First-principles data

Q: What does PBE give for BiLi₂NbO₆ [R3] (+3.6% equibiaxial strain in (0001))?
A: The E_strain is 20.40 meV per atom and the average of the two in-plane principal stresses (tension taken as positive) is 7.391 GPa.

Task: estimate the r²SCAN result for B2 AuMn [Pm3̄m] (remark: not the ground state).
Answer: B_0 122 GPa

Task: estimate the PBE result for GeO₆SnZn₂ [R3] (+2% equibiaxial strain in (0001)).
Answer: calculated band gap 1.39 eV

Task: estimate the PBE result for AsFeGaMn [P2₁] (+2.25% equibiaxial strain in (010)).
Answer: DOS within ~0.2 eV of E_F 0.638 states/eV per atom, spin polarization P close to the Fermi level -56.37 % and maximum site-projected spin moment 1.961 μ_B

Task: estimate the SevenNet-0 (machine-learned potential) result for GePd₆Si₂ [P6̄2c].
Answer: isotropic shear modulus μ (Hill approximation) 25.40 GPa, isotropic Young's modulus in the Voigt–Reuss–Hill (VRH) scheme 72.40 GPa, highest zone-center phonon frequency of the computed cell 358.6 cm^-1, relative energy E_rel (reference: P6̄ ordering) 7.403 meV per atom, Voigt-Reuss-Hill Poisson ratio ν_VRH 0.425 and polycrystalline longitudinal sound velocity 4.540 km/s

Task: estimate the PBEsol result for a 2D sheet of AuP.
Answer: average nearest-neighbour interatomic distance 2.444 Å, out-of-plane distance between the outermost atoms 2.116 Å, unit cell dimension a 4.405 Å and average distance from the Au site to its 4 nearest neighbors 2.444 Å

Q: What does RPBE+D3 give for a 2D sheet of BiSbSeTe₂ (uniaxial strain of +1.6% in the sheet plane, transverse to the shortest primitive vector) (remark: doubtful)?
A: The m_h* (harmonic average over directions) is 0.544 mₑ.

Q: What does LDA give for Sb₅Sn₃ [P4mm]?
A: The DOS within ~0.2 eV of E_F is 0.289 states/eV per atom.